First-principles data

crystal	space group	system	theory	atomic volume [Å³ per atom]
Nb1 Ni2 Ti1 Zn2	P-3m1	at a pressure of 5 GPa	r2SCAN+SOC	13.0
Ag1 Al3 Ti4	I4/mmm	-	hybrid DFT (HSE06)	16.2
Cd2 Se3 Zn1	P3m1	uniaxially strained by -2% along [0001]	DFT (PBEsol)	25.9
As3 Bi2 Ga3 In2	R3m	-	PET-OMat-S (machine-learned potential)	30.0